{"compound": "H₃O⁺-mediated Si–N hydrolysis in the SiN_x cluster model Si(NH₂)₂F-NHSiH₃ in aqueous acid", "system": "with 3 extra explicit water molecules and 1 M etchant, via an associative route", "method": "B3LYP-D4/C-PCM", "remark": "this method missed its lab check; probably overstates the barrier, as another protonated group would leave first; ωB97M-V's Si-N barriers are far below those from measured etch rates", "rise in G at 25 °C evaluated between the same two points as the ωB97M-V barrier [kJ/mol]": 38.2}
{"compound": "reaction SiH₃* → SiH₂* + H* on Ru/Si-terminated CsCl-type RuSi(110)", "method": "rev-vdW-DF2", "dTS(Si-H), breaking bond [Å]": 3.53, "absolute value of the transition-state imaginary frequency, frozen slab [cm^-1]": 473, "net atomic Bader charges summed over the adsorbate in the transition state [e]": 0.12, "change in forward activation energy on including zero-point energy [eV]": -0.10}
{"compound": "CH₃C(C)CH₂* → CH₂CC* + CH₃* on the Mo/N-terminated β-Mo₂N(001) surface", "method": "harmonic transition-state theory on r2SCAN+rVV10//rev-vdW-DF2", "remark": "the same calculation in rev-vdW-DF2 missed its lab check on barriers", "lg(k_fwd/s⁻¹) at 200 °C": 3.3, "lg(k_fwd/s⁻¹) at 300 °C": 5.0, "lg(k_fwd/s⁻¹) at 400 °C": 6.3}
{"compound": "gas-phase reaction Si(CH3)3(NHSi(CH3)3) + Si(NH2)4 → Si(CH3)3(NH2) + Si(CH3)3(NHSi(NH2)3)", "system": "second reactant: a molecular model of an amino group; surface modeled: silicon nitride", "method": "transition-state theory with Eckart tunneling on PW6B95-D3(BJ)//ωB97X-D3(BJ)", "remark": "not checked against measurements; part of the path wasn't followed, so the barrier may be higher", "log₁₀[k∞(100 °C)/(cm³ molec⁻¹ s⁻¹)]": -33.8, "log₁₀[k∞(200 °C)/(cm³ molec⁻¹ s⁻¹)]": -30.3, "log₁₀[k∞(300 °C)/(cm³ molec⁻¹ s⁻¹)]": -28.0, "log₁₀[k∞(400 °C)/(cm³ molec⁻¹ s⁻¹)]": -26.4}
{"compound": "unsaturated bond on a Ga atom bonded to three N atoms, close to the interface of Si₃N₄ on the polar faces of GaN", "system": "0.6 Å into the GaN from interface 1, the Ga face, (0001), of GaN against Si3N4, total charge 0, reaction: Ga-H + HF → Ga-F + H2", "method": "HISS", "remark": "one path at one site in one model; not checked against measurements", "reverse barrier [eV]": 0.97}
{"compound": "germanium-I", "system": "Oᵢ–C_{Ge} complex, at the measured lattice, charge 0, atom: O with 2 Ge at 1.77 to 1.80 Å, part of the defect", "method": "HSE06 ΔSCF on r2SCAN geometries", "remark": "such values missed their lab check; one k-point can split like atoms by about 0.3 eV", "O 1s BE shift referenced to the O_i defect with charge 0 [eV]": 0.10}
{"compound": "gaseous tris(acetylacetonato)indium (In(acac)3)", "system": "O atom (bonded to C and In; one of 6 alike), isolated molecule", "method": "RPBE ΔSCF on r2SCAN+rVV10 geometries", "remark": "its lab check passed, but lacked some of these elements", "O 1s ionization potential (IP, relative to vacuum, aligned to one experimental line) [eV]": 536.65, "O 1s chemical shift referenced to the oxygen atom bonded to 2 H in the free H₂O molecule [eV]": -3.25}
{"compound": "clean α-Al₂O₃(0001) surface", "system": "reaction Al(hfac)* + Hhfac(g) → Al(hfac)2* + H* (on O) at a top Al atom (originally bonded to 3 O), 1.37 nm² surface cell", "method": "ωB97M-V//r2SCAN+rVV10", "remark": "not checked against measurements; crowded by its periodic images", "reaction energy for uptake of the ligand [eV]": -2.64}
{"compound": "two-layer vdW heterostructure stacked AbA BcB with WSe₂ beneath WSSe (S-W-Se from the bottom)", "system": "stacking notation starts at the bottom, capitals mark anions, common in-plane lattice imposed on the layers", "method": "DFT-LDA", "remark": "not checked against measurements", "valence band maximum with respect to the top-surface vacuum level [eV]": -4.675, "CBM energy referenced to the top-surface vacuum level [eV]": -3.633}
{"compound": "stack of monoclinic HfO2(010) between W(110) electrodes", "system": "interface-2", "method": "DFT (r2SCAN)", "remark": "one small model of the interface; the same calculation in HSE06 failed its lab check", "electron barrier height ΦB,n at the electrode/oxide interface [eV]": 1.45}
{"compound": "Si substituting for Ir at the Σ3 (112)[1-10] symmetric tilt grain boundary in CsCl-type IrAl", "system": "one solute atom per 0.88 nm²", "method": "RPBE", "remark": "not checked against measurements", "Rice-Wang embrittlement energy per solute atom, signed negative for embrittlers and positive for cohesion enhancers, solute at its lowest-energy site on either fracture surface [eV]": -2.90}
{"compound": "layered hexagonal (held flat) ZnO with Mg on 16.7% of the cation sites", "system": "clamped to the wurtzite phase's (0001) plane at -3% biaxial strain, one quasi-random Zn40Mg8O48 cell", "method": "r2SCAN+rVV10", "average volume per cation [Å³]": 23.14, "c/a ratio": 1.735, "average in-plane stress (positive = tensile, negative = compressive) [GPa]": -15.4}
{"compound": "hexagonal Mg₃In", "space_group": "P6₃/mmc", "system": "at the r2SCAN equilibrium geometry", "method": "DFT (r2SCAN)", "⟨vF⟩ [×10⁵ m/s]": 10.3}
{"compound": "bare Co(0001) slab", "system": "pentakis(dimethylamido)tantalum adsorbed, 0.84 nm² supercell", "method": "transition-state theory on r2SCAN+rVV10", "remark": "crowded by its periodic images", "Arrhenius desorption activation energy of the intact molecule at 250 °C [eV]": 1.38, "log10 of the prefactor of molecular desorption in s⁻¹ at 250 °C": 18.6, "log10 of the molecular desorption rate constant in s⁻¹ at 150 °C": 2.1, "log10 of the molecular desorption rate constant in s⁻¹ at 250 °C": 5.2, "log10 of the molecular desorption rate constant in s⁻¹ at 350 °C": 7.4, "log10 of the molecular desorption rate constant in s⁻¹ at 450 °C": 8.9}
{"compound": "Ta(NMe2)5 adsorbed on β-Si3N4(0001) with 6.0 F and 6.0 NH per nm²", "system": "adsorbed without dissociation, 0.67/nm²", "method": "r2SCAN+rVV10", "min. nonbonded d(H···H), adsorbate-surface [Å]": 2.11, "largest change in Ta-N bond length on adsorption [Å]": 0.055, "largest change in C-H bond length on adsorption [Å]": -0.012, "largest change in C-N bond length on adsorption [Å]": -0.011}
{"compound": "second transition state in the aqueous cleavage of the Si-C bond of Si(OH)3-C≡CH (a cluster model of a low-k film, as made or after a plasma) by acid hydrolysis with H3O⁺", "system": "3 further explicit waters, etchant at 1 mol/L, associative path; at this point: Si-C breaks and 3 H transfers", "method": "B3LYP-D4/C-PCM", "interatomic distance r(Si-C) for the bond to the departing group [Å]": 2.174, "imaginary-mode frequency νi (magnitude) [cm^-1]": 1082}